First-principles data

Ti4C2AsP (space group P-6m2), (11-20) surface, 7.8 Å film
functional: r2SCAN+SOC
E_vac − EF: 4.23 eV

YCo2Ge2 (space group I4/mmm), (100) slab, 3.9-Å-thick slab
functional: HSE
E_vac − EF: 4.31 eV

Ta2W, film with its surfaces parallel to the (110) planes, t_film ≈ 9 Å, surface ∥ parent {611}_cubic, outermost W → Mo
functional: BEEF-vdW
E_vac − EF: 3.89 eV

BaAuO2 (space group C2/m), (110) slab, 20.6-Å-thick slab
functional: r²SCAN
E_vac − EF: 5.35 eV